DFT results

formula & case & functional & remark & shortest bond from adsorbate H to surface Ru [Å] & H-H bond length within the adsorbate [Å] \\
\hline
H2(ad) on a Ru(10-15) slab preloaded with 2.4 acac ligands per nm² & 1.69 nm² cell, acac: acetylacetonate & rev-vdW-DF2 & it may split as it lands & 1.76 & 0.89 \\